Simulation summary

Formula, Space group, Case, Functional, Remark, "Change in work of separation per H solute atom vs. the undoped crystal, without surface relaxation [eV]", Critical cleavage stress σc for rigid separation [GPa], "Change in peak cohesive stress (σ_max − σ_max,pure)/σ_max,pure [%]"
Ru, P63/mmc, "decohesion at a (0001) layer of interstitial hydrogen atoms, 7.9 H per nm² or 1 per 2 primitive cells of the plane, neutral cell, cut between atomic planes 2.13 Å apart", r²SCAN, not checked against measurements, -1.01, 33.8, -14.6